transition-state theory on HSE06-D3(BJ)//r2SCAN+rVV10 run on (111) face of silicon capped with chlorine atoms, reaction SiCl2(g) + Cl* → SiCl3* (insertion in a surface bond) at a surface Si atom, periodic surface cell, 1.15 nm² (remark: not checked against measurements) finished: log10(rate/s⁻¹) per free site from the gas at 1 Torr, 400 °C = -3.9, log10(rate/s⁻¹) per free site from the gas at 1 Torr, 600 °C = -2.7, log10(rate/s⁻¹) per free site from the gas at 1 Torr, 800 °C = -2.0, log10(rate/s⁻¹) per free site from the gas at 1 Torr, 1000 °C = -1.5, log k (base 10, s⁻¹) referenced to the adsorbed state, T = 400 °C = 4.3, log k (base 10, s⁻¹) referenced to the adsorbed state, T = 600 °C = 5.8
transition-state theory on r2SCAN+rVV10 run on α-cristobalite SiO2(101) with 4.9 single silanols per nm², reaction Hf-O-H* + SiCl4 → Hf-O-SiCl3* + HCl (next cycle's ligand exchange; following O-H* + HfCl4 → O-HfCl3* + HCl and then O-HfCl3* + H2O → O-HfCl2(OH)* + HCl and then O-HfCl2(OH)* + H2O → O-HfCl(OH)2* + HCl and then O-HfCl(OH)2* + H2O → O-Hf(OH)3* + HCl; the grafted Hf is bonded to one O and one OH of the surface), 1.63 nm² cell (remark: this method missed its lab check on barriers) finished: log10(rate/s⁻¹) per free site from the gas at 1 Torr, 100 °C = 2.6, log10(rate/s⁻¹) per free site from the gas at 1 Torr, 200 °C = 2.2, log10(rate/s⁻¹) per free site from the gas at 1 Torr, 300 °C = 2.0, log10(rate/s⁻¹) per free site from the gas at 1 Torr, 400 °C = 1.9, log10 of the rate constant in s⁻¹ from an intermediate at 100 °C = 0.1, log10 of the rate constant in s⁻¹ from an intermediate at 200 °C = 2.7